Task: estimate the DFT-r2SCAN result for Ba$_{2}$Au$_{4}$ZnIn$_{3}$ (No. 115).
Answer: electrons per atom (filled shells, In 5s) 1.5, band centre from the Fermi level (filled shells, In 5s) -5.48 eV, electrons per atom (filled shells, In 5p) 2.6 and band centre from the Fermi level (filled shells, In 5p) -2.63 eV

Q: What does DFT-r2SCAN give for Zn$_{2}$Ga$_{3}$Al (No. 65)?
A: The volume is 16.9 Å³/atom.